According to r²SCAN, the phosphorus interstitial in iridium monosilicide in Pnma (a further low-energy defect structure, host Si dislodged to an off-lattice position by P taking its site, 6 Ir and 2 Si around the P atom, which lies 0.14 Å from the closest ideal Si site) has a shortest P-Ir distance of 2.31 Å and a shortest P-Si distance of 2.67 Å.